spinel magnesium indium selenide was studied in HSE03 (remark: doubtful: it includes the strain energy of another functional's geometry), where its energy relative to the R-3m phase equals 36.07 meV per atom.